DFT results

Crystal, Symmetry, Case, Method, Remark, Formation energy [eV/atom]
Sr2Mg0.25Ca0.75WO6, I4/m, random alloy, r2SCAN, "The cell didn't keep the structure that is given, since the atoms of one kind of site moved 0.35 Å together, so its values are those of a distorted form", -3.03